Task: estimate the DFT-PBEsol result for Al4 As1 In2 P3 Sb2 in C2, no. 5 (remark: without LO-TO splitting).
Answer: highest optical phonon frequency at Γ 390 1/cm

Q: What does PET-OMAD-S+D3(BJ) (machine-learned potential) give for Si2SSe3 in Cm (remark: doubtful: it relaxed to a cell whose proportions differ from the given one's by over 8%)?
A: The bulk elastic modulus is 20 GPa.

Q: What does SevenNet-0 (machine-learned potential) give for La1 O8 V2 Y1 in I-4, no. 82 ((100) in-plane biaxial strain of -3%)?
A: The strain energy per atom is 12.38 meV per atom and the average in-plane stress (tensile positive) is -5.135 GPa.

Task: estimate the r2SCAN0 result for ordered Hg0.2Cd0.6Zn0.2Te in R3m, no. 160.
Answer: theoretical min. direct gap 1.938 eV

Q: What does TPSS give for Ni2SnSb in P-6m2?
A: The mean density of states in a window of roughly ±0.4 eV centred on EF is 0.471 states/eV per atom.

Task: estimate the DFT (r2SCAN) result for ScWV4 in F-43m.
Answer: wavenumber of the lowest-lying optical phonon at the Brillouin zone centre (negative if imaginary) 93.14 1/cm

Q: What does DFT-PBEsol give for Nb3Al5 in Cmmm?
A: The formation energy is -0.31 eV/atom.

Q: What does r2SCAN+D4 give for AuPS2 in Pm (+1% biaxial strain in the (100) plane)?
A: The theoretical band gap is 0.80 eV.